Simulation summary

We ran r2SCAN on orthorhombic In3AlAs3Sb (Pmm2) and found that its length of lattice vector a is 4.336 angstrom, its cell length b is 8.623 angstrom, its c-axis length is 6.117 angstrom, its density is 5.212 g/cc and its mean NN distance is 2.578 angstrom.
When Ni2Ge (P63/mmc) (-1% biaxial strain in the (11-20) plane) is calculated with HSE06, the frequency of the lowest Γ-point optical mode (negative values denote imaginary frequencies) is 96.19 cm⁻¹.
When tetragonal ZnRu2B2 (P4/mbm) is calculated with LDA, the mean density of states in a window of roughly ±0.2 eV centred on EF is 0.392 states/eV per atom.
When niggliite (PtSn) is calculated with SOGGA (remark: without LO-TO splitting), the highest optical phonon frequency at Γ is 195 cm⁻¹.